Computed values

According to GGA-PBEsol, Ga-substituted polar orthorhombic ZrO₂ with Ga on 6.25% of cation sites and 1.56% of the O sites vacant to compensate it (polar-phase (001) in-plane lattice, ε∥ = -2%, this phase in its lowest-energy epitaxial orientation, single quasirandom Zr₃₀Ga₂O₆₃ supercell) (remark: not checked against measurements) has a calculated band gap (counting any defect levels) of 3.6 eV.
At the HSE06 on r2SCAN+rVV10 geometries level, monoclinic (P21/c) ZrO2 with Ba on 3.12% of the cation sites and Nb on 6.25% of the cation sites (stress-free, one quasi-random Zr29Nb2BaO64 cell) (remark: not checked against measurements) shows a calculated band gap (counting any defect levels) of 4.3 eV.
At the HSE06 on r2SCAN+rVV10 geometries level, an α-PbO₂-type (TiO₂)_16 cell with Y occupying 1 and V occupying 1 of the Ti positions (space group P1, fully optimized lattice, most stable atomic arrangement found) (remark: not checked against measurements; the α-PbO2-type cell's phonons weren't tested) shows a calculated band gap of 3.7 eV.
According to HSE06 on r2SCAN+rVV10 geometries, wurtzite GaN co-doped with Sr (12.5% of cation sites) and Hf (12.5% of cation sites) (cell and ions relaxed to zero stress, single Ga₃₆Sr₆Hf₆N₄₈ SQS cell) (remark: this method missed its lab check) has a calculated band gap (counting any defect levels) of 2.0 eV.
According to HSE06 on r2SCAN+rVV10 geometries, La-substituted polar orthorhombic ZrO₂ with La on 6.25% of cation sites and 1.56% of the O sites vacant to compensate it (polar-phase (001) in-plane lattice, ε∥ = +2%, this phase in its lowest-energy epitaxial orientation, single quasirandom Zr₃₀La₂O₆₃ supercell) (remark: not checked against measurements) has a calculated band gap (counting any defect levels) of 4.9 eV.
At the HSE06 on r2SCAN+rVV10 geometries level, polar orthorhombic (Pca21) HfO2 with Y on 3.12% of the cation sites and H on 1.56% of the anion sites (stress-free, one quasi-random Hf31YO63H cell) (remark: not checked against measurements) shows a calculated band gap (counting any defect levels) of 6.0 eV.
At the HSE06 on r2SCAN+rVV10 geometries level, La-substituted polar orthorhombic HfO₂ with La on 6.25% of cation sites and 1.56% of the O sites vacant to compensate it (film orientation (111), biaxial strain -1%, one Hf₃₀La₂O₆₃ SQS, switching path: uniform, via Pbcm, oxygen through the cation planes) shows a calculated band gap (at the transition state) of 5.0 eV.
According to HSE06 on r2SCAN+rVV10 geometries, wurtzite AlN co-doped with Li (2.08% of cation sites) and Hf (4.17% of cation sites) (cell and ions relaxed to zero stress, single Al₄₅Hf₂LiN₄₈ SQS cell) (remark: this method missed its lab check) has a calculated band gap (counting any defect levels) of 4.6 eV.